DFT results

(111)-oriented bixbyite In₂O₃ with a bare surface, Mo atom (in ClMoO2; bonded to 2 O and Cl, and to O of the surface) of reacted MoO2Cl2 (split into ClMoO2 (on In and O) and Cl (on In)), θ = 0.56 nm⁻² by r²SCAN on r²SCAN+rVV10 geometries (remark: other products may be lower; less sure, as electrons probably drifted into a level that the hole pulls down) -> Bader atomic charge q(Mo) in the core-hole final state, hole charge counted 2.26 e, extra electrons in the adsorbate's Bader volumes with the core hole relative to the ground state (overestimate of charge transfer) 0.60
Si₂CN₄ (silicon carbodiimide nitride) (#41), interstitial Na atom (Naᵢ) by DD-RSH-CAM (remark: a lower state may be missing; the carriers may be the host's own; this method missed its lab check) -> (+/0) charge transition level above the VBM 5.07 eV, (+/0) charge transition level below the CBM 2.40 eV
RhAl (rhodium aluminide) (#221), freestanding 1.8-nm-thick (111)-oriented thin film, 21 atomic layers, Al-terminated on both sides, T = 300 K, transport along [12̄1] by r2SCAN (remark: not checked against measurements) -> Sharvin conductance per unit width with EF shifted by -0.2 eV 10.1 G₀/nm, Sharvin conductance per unit width with EF shifted by -0.1 eV 10.3 G₀/nm, Sharvin conductance per unit width with EF shifted by +0.1 eV 10.2 G₀/nm, Sharvin conductance per unit width with EF shifted by +0.2 eV 9.12 G₀/nm
Zr substituting for Ni at the Σ9 (221)[1-10] symmetric tilt grain boundary in CsCl-type NiAl, substituting on the most compressed Ni site, one solute atom per 0.74 nm² by r2SCAN (remark: not checked against measurements; a lower, rearranged form isn't counted) -> solute segregation energy, referenced to a substitutional site in bulk NiAl (negative values favour segregation) -0.66 eV
the reaction Ru(EtCp)2* → Ru(EtCp)* + (EtCp)* on Ru(0001) precovered with 5.0 O per nm², 1.59 nm² cell by optB88-vdW//rev-vdW-DF2 (remark: the same calculation in rev-vdW-DF2 missed its lab check on clean surfaces' barriers; a lower path, on which other bonds change too, may exist; the path may rise further; only an estimate, as no saddle converged) -> ETS − EIS, with the adsorbed reactant as initial state 1.74 eV
Mo(110) with 5.4 Cl/nm² on the terrace, etch step *MoOCl3 + *Cl → MoOCl4(g) (the Mo is an adatom, and takes Cl from the terrace), 1.12 nm² surface cell by RPBE//r²SCAN+rVV10 (remark: not checked against measurements; the saddle may be that of another motion) -> activation barrier 0.65 eV, Ea,rev (from the adsorbed products) -0.03 eV, overall barrier height with desorption, max(Ej − Ei) for state j after state i 2.96 eV
Cu (Fm-3m), free-standing 0.72 nm thick (100) film, 4 atomic layers, with 7.8 H atoms/nm² adsorbed in an ordered layer on the top face, 300 K, current along [001] by RPBE on rescaled r²SCAN geometries (remark: not checked against measurements) -> ballistic conductance normalised to width 5.42 G₀/nm, ballistic conductance normalised to cross-sectional area 0.571 ×10¹⁵ S/m², (G_bal/A)/(G_bal/A)_bulk 0.544, ratio of electrical conductivity to that of the bulk for a common constant relaxation time 0.343, ballistic conductance relative to the clean film along the same crystal direction 0.549
W(110) (clean surface), reaction Mo(CO)6 → Mo(CO)5* + CO* at a full inhibitor layer of trimethoxy(propyl)silane (bound by Si(nPr)(OMe)3 → SiC5H13O2* + CH2O* + ½ H2; 2.0 per nm²), less one molecule per cell,, 1.48 nm² supercell by rev-vdW-DF2//r²SCAN+rVV10 (remark: not checked against measurements; from a constrained structure, not a true saddle; the reference layer relaxed to a lower form) -> ETS − E(separated reactants) -4.10 eV, transition-state energy difference between the inhibited and uninhibited surfaces (inhibited − uninhibited, each at its best site) 0.74 eV
α-quartz silica, Al–H complex (Al_Si–Hᵢ), charge +1, spin 1/2, about C1 symmetry, nucleus: Al with 4 O at 1.66 to 1.83 Å, part of the defect, 1.76 Å from the atom with the most spin by r²SCAN on HSE06 geometries (remark: HSE06, which gave the structure, may spread the hole too far) -> ²⁷Al CQ -14.0 MHz, site spin magnetisation (Voronoi-cell integration) -0.011 electrons
gas-phase dissociation InMe2(OH2) → InMe2 + H2O by CCSD(T)//ωB97X-D3(BJ) (remark: not checked against measurements) -> bond dissociation energy D_0 0.29 eV
bare Al(111), C atom (bonded to H and 2 C) of intact adsorbed acetylacetone (enol), coverage 0.91 per nm² by PBEsol ΔSCF on r²SCAN+rVV10 geometries (remark: its lab check passed, but had no case like this) -> C 1s core-level binding energy (CLBE, Fermi-level reference, aligned to one measured peak) 284.21 eV
aqueous conversion of [SbCl(OH)2] (trigonal pyramidal, singlet) to [SbCl(OH)2(H2O)] (seesaw, singlet), balanced with H2O(l) by PBE0-D3(BJ)/SMD//B3LYP-D4 with no outer waters (remark: not checked against measurements) -> standard-state Gibbs free energy change (25 °C) 4.5 kJ/mol
otherwise hydrogen-covered (112̄0) face of 4H-SiC, band of the rock of SiH3 bonded to C (mixed with the motion of the slab's own bonds; the lower in wavenumber of 2 such; one mode per cell) at the reacting site after the step SiH4(g) → SiH3* + H* (at two bonded surface atoms (bare Si and bare C)), cell area 1.1 nm² by r²SCAN+rVV10 (remark: the product may have lower forms; less sure, as it couples to atoms that were held) -> share of the assigned vibration in the band 63 %
zinc-blende Si₀.₅Ge₀.₅ (#216), germanium–silicon divacancy (V_Ge–V_Si), ordered alloy, q = -2, S = 1, approximately Cs symmetry by PBEsol on HSE06 geometries (remark: not a gapped ground state in this method) -> N↑ − N↓ summed over all Ge atoms 1.13 electrons, N↑ − N↓ summed over all Si atoms 0.87 electrons
surface reaction Mo(NH₂)(CO)₂(ads) → Mo(NH₂)(CO)(ads) + CO(ads) on Mo/N-terminated β-Mo₂N(001) by rev-vdW-DF2 (remark: this method puts whole depositions too far uphill; the surface itself rearranges) -> reaction energy with each species adsorbed separately 0.45 eV
hydroxylated m-HfO₂(1̄11) slab with 2.3 singly coordinated and 2.3 bridge-bonded OH groups per nm² of surface, N atom (in C9H24HfN3O3; bonded to 2 C and Hf, and to Hf of the surface; one of 2 alike) of the adsorbed product of the step O-Hf(NEtMe)3* + O3 → O-Hf(NEtMe)2(NMeCHMe-OOOH)* (earlier: Hf(NEtMe)4 binds at O-H and loses NEtMe as HNEtMe), θ = 0.76 nm⁻² by r²SCAN ΔSCF on r²SCAN+rVV10 geometries (remark: not checked against measurements; the product may have lower forms) -> N 1s CLS (reference: N bound to 2 C and 1 Hf in gas-phase TEMAHf) 0.45 eV, N 1s BE shift due to initial-state effects, relative to N coordinated by 2 C and Hf in gas-phase TEMAH 1.46 eV, final-state contribution to the N 1s core-level shift relative to N bonded to 2 C and Hf in gas-phase Hf(NEtMe)4 -1.01 eV
AlN(101̄0), starting from the clean surface, with 3.2 N per nm² each exchanged for 3 Cl, removal of one surface atom as AlCl3(g), 0.93 nm² surface cell by r²SCAN+rVV10 (remark: not checked against measurements; an upper bound) -> minimum removal energy over the sites sampled, any ligands coming from the surface 3.62 eV
Cl_W substitutional defect at the coincidence-site interface of tetragonal-phase WSi₂(110) and Ti-terminated TiN(111), substituting on the most open W site, one solute atom per 0.71 nm², matched at 4:9 surface cells, rotated by 0.2°, TiN strained by 1.2% and 0.4% by r2SCAN (remark: not checked against measurements; an idealized interface, with no sites tried inside the TiN) -> solute segregation energy, referenced to a substitutional site in bulk WSi₂ (negative values favour segregation) -3.44 eV
gas-phase reaction Ru(cymene)(chd) → Ru(cymene) + chd, chd: 1,3-cyclohexadiene, cymene: p-cymene by CCSD(T)//PBE0-D3(BJ) (remark: not checked against measurements) -> enthalpy of reaction at 298 K 386.5 kJ/mol
mono-H-terminated Si(100)-(2×1) (one H bonded to each dimer atom) following adsorption of 0.8 HF per nm², 1.18 nm² surface cell by HSE06//r²SCAN+rVV10 (remark: a rebuilt layer, which a real surface needn't reach; r2SCAN+rVV10 missed its lab check on level shifts) -> Ev of the slab's upper half relative to E_vac -5.63 eV, vacuum-referenced CBM projected on the upper half of the slab -3.74 eV
regular Hf-O bond near the interface of amorphous HfO2 on monolayer MoS2, 2.1 Å into the amorphous HfO2 from interface 1, total charge 0, reaction: Hf-O + H2 → Hf-H + H-O by HISS (remark: one path at one site in one model; not checked against measurements) -> forward barrier height 0.73 eV, reverse reaction barrier 0.32 eV, ΔE = E_final − E_initial 0.40 eV
V + Lu system (two neutral atoms in free space), collision: head-on, energy: CM frame, electronic state: lowest found by scalar-relativistic CCSD(T) (remark: not checked against measurements) -> classical turning point at 10 eV 1.509 Å, classical turning point at 30 eV 1.295 Å, classical turning point at 100 eV 1.042 Å, classical turning point at 300 eV 0.830 Å, classical turning point at 1000 eV 0.615 Å, classical turning point at 3000 eV 0.4429 Å
amorphous InGaZnO₄ (a-InGaZnO₄), O atom (neighbours Ga at 1.90 Å (which has 5 O), Ga at 1.91 Å (5 O), In at 2.16 Å (6 O), In at 2.26 Å (6 O)), quenched structure 8, no defects, broadening of 1 eV, energy axis shifted so the ZnO peak matches experiment by r²SCAN with half a core hole (remark: such values missed their lab check; a learned potential made the glass) -> O K-edge absorption onset at a cross section of 0.25 Mb 532.32 eV, normalized first moment of the O K-edge XAS spectrum over 528–548 eV 539.53 eV, O K-edge XANES peak energy (peak 1 of 2) 534.4 eV, hν at the 2nd of 2 O K-edge absorption maxima 540.9 eV
amorphous SiCN:H with a hydrogen content of 39 at.% (simulation cell Si₃₆N₂₂C₂₈H₅₄), reaction Si-C + HCl → Si-Cl + H-C of one molecule with one Si-C bond, at one 1.89 Å bond picked for a low transition state and for a low product, with the attacked Si bonded to 1 H, 1 N and 2 C, and the leaving C to 1 H and 3 Si at angles of 90°, 110° and 146° to the bond by r²SCAN+rVV10 (remark: this method missed its lab check on reaction energies; the glass is a bond-switching model) -> reaction energy relative to the gas-phase molecule and the pristine glass (negative = exothermic) -2.14 eV